Simulation summary

Task: estimate the WC result for Sn substituting for Ga (next to 6 Ga and 6 Ti) in Ti3TaGa2N2 (P3m1) (1 in 8).
Answer: near-Fermi-level density of states (DOS, window half-width ≈ 0.4 eV) 0.463 states/eV per atom

Task: estimate the r2SCAN meta-GGA result for Ta$_\text{Nb}$ (site 3 of 7) in orthorhombic Nb$_{13}$Ti$_3$ (Amm2) (substitution level 1/26).
Answer: near-Fermi-level density of states (DOS, window half-width ≈ 0.4 eV) 1.435 states/eV per atom

Q: What does mBEEF give for tetragonal SnTaTi$_2$(110) surface (P4/mmm) (d$_{slab}$ = 4.8 Å)?
A: The near-Fermi-level density of states (DOS, window half-width ≈ 0.2 eV) is 1.444 states/eV per atom.

Q: What does r²SCAN+rVV10 give for tetragonal PdCoZr$_4$(110) surface (P4/mcc) (d$_{slab}$ = 9.1 Å)?
A: The workfunction is 3.36 eV.